Calculated properties

CoScCrO4 (space group Imma) | r2SCAN | bulk modulus B 178 GPa
Cu2MoO4 (space group Cmc21) | r2SCAN+U | shear modulus 28 GPa | Young's modulus 75 GPa